DFT results

crystal; space group; functional; result; measured
Ba4 O1 Sb1 Sn1; Cmcm, No. 63; r2SCAN+rVV10; "μ_0M_s 0.038 T; spin polarization P at the Fermi energy -40 %"; -
Fe1 Ni1 Pt2; Pmmm, No. 47; r2SCAN; "μ_0M_s 1.06 T; spin polarization P at the Fermi energy -59 %"; -
Co2Ni3Pd; R-3m; r2SCAN; "μ_0M_s 1.11 T; spin polarization P at the Fermi energy -69 %"; -
Br6 Na1 Tl1 U1; P-31c, No. 163; r2SCAN+U; μ_0M_s 0.069 T; -
Co3 Rh1; Pmm2, No. 25; r2SCAN; "μ_0M_s 1.63 T; spin polarization P at the Fermi energy -59 %"; -
Al1 Ni6 Zr1; P4/mmm, No. 123; r2SCAN; "μ_0M_s 0.061 T; spin polarization P at the Fermi energy -76 %"; -
Sc2Si; P-62m; r2SCAN; "μ_0M_s 0.37 T; spin polarization P at the Fermi energy 41 %"; -
Li4 Mn3 O16 P4 V1; Pm, No. 6; r2SCAN+U; μ_0M_s 0.078 T; -
Al3 O2 Sc9; P-3m1, No. 164; r2SCAN; "μ_0M_s 0.17 T; spin polarization P at the Fermi energy 13 %"; -
Al3 Sc2 Zn1; P63/mmc, No. 194; r2SCAN; "μ_0M_s 0.069 T; spin polarization P at the Fermi energy 12 %"; -
Co2 Ni1 Ti5 Zr2; P4/mbm, No. 127; r2SCAN; "μ_0M_s 0.11 T; spin polarization P at the Fermi energy 2 %"; -
Al2 Ir2 Mn2 Ta1 Ti1; P-4m2, No. 115; r2SCAN; "μ_0M_s 0.11 T; spin polarization P at the Fermi energy -96 %"; -
Cr1 O24 P6 Sb3; R3, No. 146; r2SCAN+U; μ_0M_s 0.079 T; -
Au6 Pd5 Rh1; Immm, No. 71; r2SCAN; "μ_0M_s 0.094 T; spin polarization P at the Fermi energy -44 %"; -
Ir1 O7 Sr3 Ti1; I4mm, No. 107; r2SCAN; "μ_0M_s 0.073 T; spin polarization P at the Fermi energy -76 %"; -
Ni2 Ru1 S4; Imma, No. 74; r2SCAN; "μ_0M_s 0.091 T; spin polarization P at the Fermi energy 6 %"; -
Fe2Ir4GaAl; P4/mmm; r2SCAN; "μ_0M_s 0.98 T; spin polarization P at the Fermi energy -72 %"; -
Gd3Fe5O12; Ia-3d; r2SCAN+U; μ_0M_s 0.77 T; saturation magnetisation = 0.76 T (0 K)
CoNi5Pt2; I4/mmm; r2SCAN; "μ_0M_s 0.77 T; spin polarization P at the Fermi energy -65 %"; -
Fe1 Ni1 Rh2; P4/mmm, No. 123; r2SCAN; "μ_0M_s 1.23 T; spin polarization P at the Fermi energy -23 %"; -
Co1 Fe6 Pt1; P4/mmm, No. 123; r2SCAN; "μ_0M_s 2.29 T; spin polarization P at the Fermi energy -33 %"; -
Mn1 Pt15 Zn4; P4/mmm, No. 123; r2SCAN; "μ_0M_s 0.16 T; spin polarization P at the Fermi energy 3 %"; -
Ag1 Mg1 Y3; Cmcm, No. 63; r2SCAN; "μ_0M_s 0.12 T; spin polarization P at the Fermi energy 12 %"; -
Co1 Hf2 N2; I4/mmm, No. 139; r2SCAN; "μ_0M_s 0.16 T; spin polarization P at the Fermi energy 80 %"; -
CeCuTeS; P21/c; r2SCAN; μ_0M_s 0.13 T; -
TiFeSi; Pnma; r2SCAN; "μ_0M_s 0.58 T; spin polarization P at the Fermi energy -48 %"; -
Y4Co3C5; C2/m; r2SCAN; "μ_0M_s 0.063 T; spin polarization P at the Fermi energy 36 %"; -
Rb3Np2PuSe6; C2/m; r2SCAN+rVV10; μ_0M_s 0.40 T; -
CuSb2Xe2F16; P21/c; r2SCAN+U+rVV10; μ_0M_s 0.033 T; -
Br9 Cs3 Cu2 Sn1; P-3m1, No. 164; r2SCAN+rVV10; "μ_0M_s 0.012 T; spin polarization P at the Fermi energy -69 %"; -
Al1 Cr5 V4; P4/mmm, No. 123; r2SCAN; "μ_0M_s 0.52 T; spin polarization P at the Fermi energy -67 %"; -
Co8 Mn1 Y3; R3m, No. 160; r2SCAN; "μ_0M_s 0.94 T; spin polarization P at the Fermi energy -56 %"; -